Simulation summary

r2SCAN predicts that Ta$_{5}$Ga$_{2}$C$_{3}$ (R$\bar{3}$m, no. 166) has a V/N of 13.5 A^3/atom.